ordered Ba0.25Sr0.75Po [Pm-3m, cubic]
functional: HSE12s
remark: doubtful: it includes the strain energy of another functional's geometry
mixing energy relative to BaPo and SrPo in the Fm-3m structure: 17.37 meV atom⁻¹